CuAu-I AlAs2Ga, Re_Al, ordered alloy by HSE (remark: a charge may not be stable) -> highest stable charge state 2 e, lower limit of the stable charge states -1 e
MgO (Fm-3m), Os on Mg's site, charge -1, spin 1/2, about D4h symmetry, nucleus: Os with 6 O at 2.19 to 2.43 Å, part of the defect and with the most spin by DD-PBE0 on HSE06 geometries (remark: transition-metal guests' couplings missed their lab check; the orbital term is left out, and may be large; the isotropic part lacks core polarization) -> b(¹⁸⁹Os) (with A∥ = a + 2b) 43.0 MHz
LaF3(0001) facet, reaction La* + 3 F* + 2 Hacnac(g) → La vacancy + LaF(acnac)2(g) + 2 HF(g) (acnac = 4-iminopent-2-en-2-olate) at a top La atom (originally bonded to 9 F), 1.33 nm² surface cell by HSE06-D3(BJ)//r²SCAN+rVV10 (remark: r2SCAN+rVV10 missed its lab check on which materials etch) -> overall reaction energy, normalised to the number of atoms removed 5.91 eV
bilayer of GaSe-type Ga2SSe (Se-Ga-Ga-S from the bottom) on ZrS2 in AbC BaaB stacking, stacking listed bottom to top, anions in uppercase, layers strained to a common in-plane lattice constant by HSE06 on r²SCAN+rVV10 geometries (remark: not checked against measurements) -> computed band gap 1.23 eV
O vacancy with added S near the amorphous Al2O3/amorphous SiO2 interface, 0.6 Å into the a-Al2O3 from interface 1 by HISS (remark: one site in one model; a metastable level in HSE06; includes a wider rearrangement of the stack; its depth differs with its charge; the same calculation in HSE06 missed its lab check) -> +2/+1 CTL referenced to the VBM of amorphous Al2O3 2.30 eV
baddeleyite-type HfO2, Si_Hf-H_i pair, total spin moment of 0 μB in the +1 charge state and 1 μB in the 0 charge state by HSE (remark: one charge is never the lowest (negative U)) -> (+/0) donor level above the valence band 4.56 eV, (+/0) donor level below the conduction band 1.16 eV
the reaction Ru(C2H5)Cp(CO)2* → Ru(C2H5)Cp(CO)* + CO* on Ru(10-15) precovered with 8.9 O per nm², 1.69 nm² cell by harmonic transition-state theory on optB88-vdW//rev-vdW-DF2 (remark: the same calculation in rev-vdW-DF2 missed its lab check on clean surfaces' barriers; the layer has a lower arrangement that the search missed; the barrier may be too high, as the path starts above the reactants' lowest state; the layer rearranges into a higher form than its reference, and a lower one may exist; the search may have missed a lower arrangement of the layer; may be too fast, as any rise to the separated fragments isn't counted) -> log₁₀ of the reaction probability per gas-surface collision at 300 °C, without blocking by the layer 0.0
low-density amorphous structure of InGaZnO4 at 4.75 grams per cubic centimetre, In atom (neighbours O at 2.11, 2.13, 2.20, 2.24, 2.25 and 2.38 Å; nearest metal Ga at 3.04 Å; 3.68 Å from the defect) at interstitial H (charge 0; as a hydroxyl; nearest metals Ga at 2.4 Å, Zn at 2.6 Å, In at 2.7 Å, Ga at 3.2 Å and Zn at 3.2 Å) by r²SCAN (remark: not checked against measurements; a learned potential made the glass; it may ionize in a larger cell; this method's Ga and In couplings were 30 to 70% too small in two measured radicals; the isotropic part lacks core polarization) -> isotropic hyperfine parameter a for In-115 237 MHz, weakest principal hyperfine coupling to the indium-115 nucleus 236 MHz, ¹¹⁵In hyperfine interaction along the principal axis of second-strongest coupling 237 MHz, principal hyperfine parameter Aii of ¹¹⁵In (largest in magnitude) 239 MHz
wurtzite GaN, As_N-Be_Ga pair, charge +1, Cs symmetry, local vibrational mode: the 4th highest of 7, in a phonon gap by r²SCAN (remark: the structure may be metastable in r2SCAN; the structure changed as it relaxed) -> kinetic energy distribution (KED) fraction for the more strongly contributing of 2 N atoms located 1.70 Å from the defect Be 0.24, proportion of the vibrational mode's kinetic energy carried by an N neighbour 1.70 Å away from the Be of the defect (lesser share of 2 such neighbours) 0.22, modal KE fraction (N neighbour, 1.71 Å from defect Be) 0.17, KE(defect Be)/KE(mode) 0.11
acetic-acid-assisted hydrolysis of the Si-O bond in SiF3-OSiH3, a cluster model of SiO2, in aqueous solution, 1 M etchant, 3 more waters treated explicitly, associative channel by B3LYP-D4/C-PCM (remark: this method missed its lab check) -> ΔG(lower → upper point) at T = 25 °C using the barrier-determining pair from ωB97M-V 34.7 kJ mol⁻¹
clean Ta(110), ordered monolayer of the thiol C12H10S (R-SH → RS* + ½ H2, R = biphenyl-4-yl), 5.21 molecules/nm², 2 per cell by r²SCAN+rVV10 on rev-vdW-DF2 geometries (remark: not checked against measurements) -> monolayer formation energy per molecule from the uncoated substrate and the vapor (negative values favorable) -3.46 eV, work function of the surface without the monolayer 5.02 eV
cubic cobalt silicide CoSi (P213), B randomly substituted for Si, 3.1 per 100 lattice sites, i.e. 6% of the Si sublattice, ferromagnetic initialization by r²SCAN on PBEsol geometries (remark: this functional tends to overestimate metals' moments) -> Fermi-level DOS per atom 0.27 states/(eV atom)
thermal ALD of TaSi2 on Si-terminated TaSi2(10-12) from TaH3Cp2, then Si3H8, doses: 10 Pa for 2 s then 100 Pa for 10 s, with 5 s purges by a mean-field microkinetic model on r²SCAN+rVV10//rev-vdW-DF2 (worse than guessing on published processes) (remark: this model missed its lab check; the model has no sink for the precursor's carbon, so any that stays limits growth; saturation is unsure, as dense layers rebuild the surface; no growth of TaSi2, with solid SiC favoured; that may be false, as this functional puts deposition too far uphill) -> net Si GPC at 400 °C 0.00 atoms/nm², net Ta GPC at 400 °C 0.00 atoms/nm²
trigonal tantalum nitride Ta2N (P-31m), zirconium diffusion via vacancies, replacing tantalum, with a tantalum-site vacancy as its partner by optB86b-vdW on r²SCAN geometries (remark: not checked against measurements; activation energies built on it missed their lab check) -> activation energy for migration within the (001) plane 3.55 eV, upper bound on the 3D migration barrier 4.22 eV, energy of the highest solute–vacancy exchange transition state above the lowest-energy solute–vacancy pair 3.05 eV
hydroxylated (101) face of α-cristobalite SiO2 with 4.9 OH nm⁻² present as single silanols, band of the O-H stretch of OH bonded to Hf and Si (one mode per cell) at the reacting site before the step O-Hf(NEtMe)(OH)2* + H2O → O-Hf(OH)3* + HNEtMe (earlier: Hf(NEtMe)4 binds at O-H and loses NEtMe as HNEtMe, then H2O replaces the grafted group's NEtMe with OH, releasing HNEtMe (twice)), cell area 1.6 nm² by GGA-PBEsol (remark: not checked against measurements) -> per-cell infrared absorption intensity for light polarized normal to the surface 22 km/mol
clean Rh(111), band of the umbrella of CH3 bonded to N (2 modes per cell) at the reacting site before the step NMe2* + H* → HNMe2 (earlier: HNMe2 dissociates at a bond to H), cell area 1.0 nm² by GGA-PBEsol (remark: such values missed their lab check in r2SCAN+rVV10) -> ω_harm (intensity-weighted mean) 1376 cm^-1
amorphous In-Ga oxide (In:Ga = 2:1), In atom (bonded to 5 O and 1 H; to 6 O without the defect; 2.17 Å from the defect) at an O vacancy holding one H (charge +1; as H on metal; the missing O was bonded to 4 In; nearest metals In at 2.2 Å, In at 2.2 Å, In at 2.4 Å, In at 2.6 Å and In at 3.6 Å) by LAK on r²SCAN geometries (remark: such values missed their lab check, which had only other elements; a learned potential made the glass) -> ¹¹⁵In quadrupole coupling C_Q (eQV_zz/h) 259 MHz
(110)-oriented InP with a clean surface, etch step CF3I(g) → CF3 (on 1 In) + I (on 1 P) (CF3I breaking its C-I bond), 1.47 nm² surface cell by RPBE//r²SCAN+rVV10 (remark: not checked against measurements) -> E_ads before reaction (negative = bound) -0.02 eV, ΔE from the separated reactants to the product 0.12 eV
cubic AsGa, Zr_Ga, charge 0, spin 1/2, about D2 symmetry, nucleus: As with 4 Ga at 2.44 to 2.46 Å, 6.2 Å from the atom with the most spin, mean of 4 alike by HSE (remark: the isotropic part lacks core polarization; in a test radical the isotropic part was over 25% off the all-electron value) -> isotropic part of the ⁷⁵As hyperfine interaction 7.57 MHz, ⁷⁵As anisotropic hyperfine constant b (A∥ = a + 2b) 0.63 MHz
perovskite SrZrO3 with 2 Zr replaced by Sn in a supercell of 8 formula units, one special quasirandom structure, stress-free geometry, space group P21/m, pseudocubic a ≤ b ≤ c, mechanically clamped single domain at 0 K by r²SCAN+rVV10 with PBEsol's Born charges and ε∞ (remark: not checked against measurements) -> dielectric constant along a between fields of ±1 MV/cm 30.1, field-induced polarization along a at 1 MV/cm 2.58 μC cm⁻², stored energy density ∫E dP from 0 to 1 MV/cm along a 1.29 J/cm³
5-atom Nb cluster on TiN(111) capped by 1 ML O occupying the N sites of the following layer, lowest-energy non-flat-lying structure by r²SCAN+rVV10 (remark: an idealized termination) -> smallest Nb-Nb separation within the cluster 2.42 Å, minimum distance to surface O atoms 2.03 Å, overall charge state of the cluster from Bader charge analysis 3.61 e, ms of the cluster (Hirshfeld, net) 0.0 μ_B, cluster–support adhesion energy, E_adh (gas-phase cluster fixed in the adsorbed geometry as reference, positive for binding) 9.84 eV
MgZn7Se8 (F-43m), C on Se's site, an ordered alloy, on the 16e site with 3 Zn + 1 Mg neighbours at a mean 2.47 Å by HSE -> lower limit of the stable charge states -2 e
MoN (Pnma), In migration by the vacancy mechanism, on Mo's site, paired with a vacancy of Mo, axes b < c < a by optB86b-vdW on r²SCAN geometries (remark: not checked against measurements; the perfect host can distort, which makes this less sure; a structure wasn't relaxed in its final electronic state; activation energies built on it missed their lab check) -> energy barrier for migration parallel to [010] 3.36 eV, upper bound on the migration barrier within the (100) plane 3.53 eV, upper bound on the 3D migration barrier 3.73 eV, energy of the highest solute–vacancy exchange transition state above the lowest-energy solute–vacancy pair 0.57 eV
monoclinic O2Zr (P21/c), Nb_Zr-Sr_Zr pair, charge 0, spin 1/2, about C1 symmetry, nucleus: Zr with 7 O at 1.98 to 2.49 Å, 2.1 Å from the atom with the most spin by DD-PBE0 on HSE06 geometries (remark: this charge is never the stable one) -> quadrupole interaction constant eQV_zz/h for zirconium-91 -53.0 MHz, Voronoi spin population of the atom -0.014 electrons